Computed values

compound, symmetry, system, method, remark, result
Ga3Al4N7, Cm, "gallium-site germanium (site 1 of 3), on 1 of 6 sublattice sites", vdW-DF2, doubtful: it includes the strain energy of another functional's geometry, substitution energy 3.11 eV
Al2PAs, Pca2_1, "neutral phosphorus vacancy, 32-atom simulation cell, with respect to the elemental phases", TM, doubtful: it includes the strain energy of another functional's geometry, formation energy E_f 3.12 eV
SrBeAsH, P4/nmm, -, revM06, -, theoretical widest DOS gap near the Fermi level EF 3.056 eV; theoretical HOMO-LUMO energy gap ΔEHL 3.056 eV
europium dihydride, Pnma, -, PBEsol+SOC, -, highest spin moment of any atom 6.543 μ_B; maximum magnitude of the site-projected orbital moment 0.239 μ_B
Cr2Pd3Pt3, Fmmm, -, DFT-LDA, -, net magnetic moment μ 0.62 μB/atom
TiN3Cl3, P-1, "chlorine-site oxygen (site 3 of 3), x_O = 16.7%", MN15, doubtful, theoretical widest DOS gap near the Fermi level EF 2.932 eV
In14SnAs11Sb2, P1, -, HSE06 hybrid DFT, -, theoretical HOMO-LUMO energy gap ΔEHL 0.000 eV
PrCd2, P6/mmm, -, PBEsol+U+SOC, -, density of states N(E) averaged over approximately EF ± 0.2 eV 0.834 states/eV per atom; highest spin moment of any atom 2.376 μ_B; maximum magnitude of the site-projected orbital moment 1.394 μ_B